Calculated properties

Formula  Symmetry  System  Theory  Result
Ca2Sn3O8  C2/m  +1% uniaxial strain along [010]  r2SCAN meta-GGA  energy relative to the unstrained structure 0.774 meV atom⁻¹; stress along the uniaxial loading direction (positive for tension) 1.779 GPa
InAl5N4As2  R3  +0.8% biaxial strain in the (0001) plane  PET-OMAD-S (machine-learned potential)  V/N 16.0 Å3/atom
4H-SnS2  -  +1% (0001) biaxial strain  PET-MAD-S 1.6+D3(BJ) (machine-learned potential)  energy relative to the unstrained structure 2.329 meV atom⁻¹; mean in-plane stress (negative in compression) 1.603 GPa
CdN6  C2, no. 5  -  DFT (PBEsol)  V/N 14.7 Å3/atom